DFT results

The reaction [C4H8O]H* + MoCl5 → [C4H8O]MoCl4* + HCl at a full inhibitor layer of butanal (bound by butanal + H* → C4H9O*; 3.0 per nm²), less one molecule per cell, on hydroxylated m-ZrO2(-111) slab carrying 4.5 bridging OH per nm² (cell footprint 1.33 nm², gas pressure set to 10 Pa) was studied in transition-state theory on r2SCAN+rVV10 (remark: not checked against measurements; other bonds change too; with estimated vibrations), where its log10 of net reaction events per site per second at 250 °C, disregarding competing reactions equals 4.1, its log10 of net reaction events per site per second at 400 °C, disregarding competing reactions equals 4.1 and its log10 of net reaction events per site per second at 550 °C, disregarding competing reactions equals 4.0. Within transition-state theory on rev-vdW-DF2//r2SCAN+rVV10, the reaction AlH3(NMe3) → AlH2(NMe3)* + H* (AlH3(NMe3) = trihydrido(trimethylamine)aluminium) at a full inhibitor layer of butanethiol (bound by BuSH → C4H9S* + ½ H2; 5.7 per nm²), less one molecule per cell, on Ru (0001), bare (cell footprint 1.57 nm², gas pressure set to 10 Pa) (remark: not checked against measurements; from a constrained structure, not a true saddle; other bonds change too; the top may be a constrained point on the way into the layer; with estimated vibrations) is found to have a log10 of net reaction events per site per second at 150 °C, disregarding competing reactions of -2.0, a log10 of net reaction events per site per second at 250 °C, disregarding competing reactions of -1.7 and a log10 of net reaction events per site per second at 350 °C, disregarding competing reactions of -1.4. (dimethylamino)dimethyl(octyl)silane adsorbed on amorphous HfO2 with 6.7 OH per nm² (2.39 nm² cell) was studied in r2SCAN+rVV10 (remark: includes a rearrangement of the surface; one patch of a glass that a learned potential made), where its d(N_ads–H_surf), shortest equals 1.68 Å and its adsorbate net charge from Bader analysis equals 0.05 e. Mo(CO)6 adsorbed on a full inhibitor layer of benzotriazole (bound by benzotriazole → C6H4N3* + ½ H2; 5.0 per nm²) on clean TiN(100) surface (1.78 nm² periodic slab model) was studied in r2SCAN+rVV10, where its smallest separation between an O atom of the molecule and an H atom of an inhibitor equals 2.61 Å, its height of the precursor Mo atom above the topmost heavy atom of the undisturbed layer equals 3.8 Å and its adsorbate net charge from Bader analysis equals -0.02 e. The reaction RuO4 → RuO3* + O* on Cu (110), bare (cell footprint 1.08 nm², gas pressure set to 10 Pa) was studied in transition-state theory on r2SCAN+rVV10 (remark: this method missed its lab check on sticking probabilities), where its Ea(from adsorbed state, 250 °C) in the Arrhenius rate law equals 0.71 eV, its base-10 logarithm of the Arrhenius A factor for reaction from the adsorbed precursor state in s⁻¹ at 250 °C equals 12.8, its log10(k/s⁻¹) from the adsorbed state at 250 °C equals 5.9, its decadic logarithm of the reverse reaction rate constant, k in s⁻¹, at 250 °C equals 6.5 and its log10 of forward reaction events per site per second at 250 °C, disregarding the reverse reaction equals 4.2. Bis(ethylcyclopentadienyl)ruthenium adsorbed on a full inhibitor layer of (dimethylamino)dimethyl(octyl)silane (bound by SiMe2(nOct)(NMe2) + H* → SiC10H23* + C2H7N; 2.8 per nm²) on amorphous SiO2 with 4.1 OH per nm² (1.45 nm² cell) was studied in r2SCAN+rVV10 (remark: one patch of a glass that a learned potential made; the slab has a lower form), where its shortest H(molecule)–H(inhibitor) distance equals 2.23 Å, its height of the precursor Ru atom above the topmost heavy atom of the undisturbed layer equals -2.4 Å and its adsorbate net charge from Bader analysis equals 0.00 e. (cyclopentadienyl)tris(dimethylamido)zirconium adsorbed on a full inhibitor layer of butanethiol (bound by BuSH → C4H9S* + ½ H2; 6.1 per nm²) on W (110), bare (1.48 nm² periodic slab model) was studied in transition-state theory on optB88-vdW//r2SCAN+rVV10 (remark: not checked against measurements; with estimated vibrations), where its log10 of the rate coefficient for molecular desorption in s⁻¹ at 150 °C equals 12.1. The reaction O-H* + MoO2Cl2 → O-MoO2Cl* + HCl at a full inhibitor layer of pyridine (bound by pyridine → C5H4N* + H*; 2.0 per nm²), less one molecule per cell, on amorphous MoO3 with 4.1 OH/nm² (model of the native oxide on Mo) (1.46 nm² periodic slab model) was studied in optB88-vdW//r2SCAN+rVV10 (remark: not checked against measurements; a structure isn't fully relaxed; one patch of a glass that a learned potential made), where its adsorbed-product state energy with respect to the isolated reactants equals -1.28 eV. Tetrakis(dimethylamido)hafnium adsorbed on a full inhibitor layer of benzoic acid (bound by PhCOOH + NH2* → C7H5O2* + NH3; 4.3 per nm²), less one molecule per cell, on a-Si3N4 surface bearing 4.3 NH2 groups and 4.3 NH groups per nm² (1.16 nm² periodic slab model) was studied in transition-state theory on r2SCAN+rVV10 (remark: not checked against measurements; one patch of a glass that a learned potential made; the slab has a lower form; with estimated vibrations), where its log10 of the rate coefficient for molecular desorption in s⁻¹ at 150 °C equals 11.8. Within transition-state theory on optB88-vdW//r2SCAN+rVV10, the reaction O-[C8H11O2Si]* + MoCl5 → O-MoCl4* + [C8H11O2Si]Cl at a full inhibitor layer of trimethoxy(phenyl)silane (bound by SiPh(OMe)3 + H* → SiC8H11O2* + CH4O; 1.8 per nm²) on amorphous Al2O3 surface with an OH density of 7.2 nm⁻² (cell footprint 1.11 nm², gas pressure set to 10 Pa) (remark: not checked against measurements; a product has no bond to the surface, and might desorb; an unconfirmed saddle; one patch of a glass that a learned potential made; the slab has a lower form; with estimated vibrations) is found to have a decadic logarithm of the reverse reaction rate constant, k in s⁻¹, at 400 °C of 4.9.